Calculated properties

With r²SCAN+rVV10, we obtain for orthorhombic Hf2ZrPd4Ge2Si2 [Immm, no. 71] a density of states within about 0.4 eV of the Fermi level of 0.293 states/eV per atom.
Calculations on Nb7Ge [I4/mmm] with r2SCAN yield a density of 8.498 g/cm³, a mean distance to the nearest neighbour of 2.834 Å, a lattice constant a of 4.653 Å, a lattice constant c of 13.05 Å and a mean distance from the Ge site to its 8 nearest neighbours of 2.853 Å.
Calculations on trigonal Ti3Si3CN5 [P3m1, no. 156] with PBEsol yield a volume of 10.0 Å³/atom.
Calculations on PbCd2HgSe4 [Ama2] with HSE06 yield a theoretical band gap of 1.24 eV.
With PET-OMAD-S (machine-learned potential), we obtain for monoclinic Pb3Mg2Sn3S8 [Cm, no. 8] (remark: without LO-TO splitting) a top optical phonon of 279 cm-1.
With r2SCAN, we obtain for Zr2CoSi2 [Immm] a density of states within about 0.2 eV of the Fermi level of 0.553 states/eV per atom.
With TM, we obtain for Mn4Fe2GeSi [P-4m2] (-1.2% biaxial strain in the (001) plane) (remark: doubtful) a density of states within about 0.2 eV of the Fermi level of 0.347 states/eV per atom, a spin polarisation near the Fermi level of 76.03 % and a largest spin moment on one atom of 2.342 μB.
Calculations on tetragonal AgLiWO4 [I-4, no. 82] with PBE0 yield a theoretical smallest direct gap of 5.739 eV.